r2SCAN+SOC run on monoclinic WB (C2/c), platinum incorporated on the tungsten sublattice (Pt_{W}), substitution level 1/14 finished: D(E) averaged from about 0.4 eV below to about 0.4 eV above E_F = 0.354 states/eV per atom
r2SCAN+SOC run on monoclinic AlBiS2 (P2/c), (010)-oriented surface, film thickness 10.5 Å finished: D(E) averaged from about 0.2 eV below to about 0.2 eV above E_F = 0.118 states/eV per atom
r²SCAN run on tetragonal Zr2PdCu3In2 (P-4m2) finished: lattice constant a = 4.555 angstrom, lattice constant c = 6.439 angstrom
PET-OMat-S (machine-learned potential) run on tetragonal InBi (P4/nmm), ruthenium incorporated on the indium sublattice (Ru_{In}), substitution level 1/16 finished: substitution energy = 1.03 eV
DFT-LDA run on orthorhombic TaWV2Se8 (Imm2), antimony incorporated on the vanadium sublattice (Sb_{V}), substitution level 1/4 finished: D(E) averaged from about 0.4 eV below to about 0.4 eV above E_F = 0.627 states/eV per atom, total magnetization of the cell = 0.003 μB, largest single-site spin moment (m_max) = 0.002 μB
DFT-LDA run on monoclinic TaSn4S5Se5 (Cm), atomically thin sheet, N = 2 layers (remark: doubtful) finished: work function Φ = 5.59 eV
GGA-PBEsol run on orthorhombic ordered CdS0.75Se0.25 (Pmmm) finished: D(E) averaged from about 0.4 eV below to about 0.4 eV above E_F = 0.241 states/eV per atom
PET-OMat-S (machine-learned potential) run on orthorhombic SrPb4Se4S (Immm) finished: heat of formation = -0.86 eV atom⁻¹
GAM run on tetragonal LaAg2Al2 (P4/nmm), (100)-oriented surface, film thickness 8.8 Å finished: D(E) averaged from about 0.2 eV below to about 0.2 eV above E_F = 0.688 states/eV per atom
r²SCAN run on tetragonal TiMnAl2 (P4/mmm) finished: mean atomic volume = 15.1 Å^3/atom
HSE12s run on orthorhombic Co4Ni (Immm), (010)-oriented surface, film thickness 5.2 Å (remark: doubtful: the cells may be in different spin or electronic states, so their differences needn't come from the stated change) finished: D(E) averaged from about 0.2 eV below to about 0.2 eV above E_F = 0.168 states/eV per atom, spin polarization P close to the Fermi level = 33.00 %, largest single-site spin moment (m_max) = 2.487 μB
r²SCAN run on orthorhombic WPt3 (Pmmn), (100)-oriented surface, film thickness 9.1 Å finished: surface energy σ = 2.08 J/m2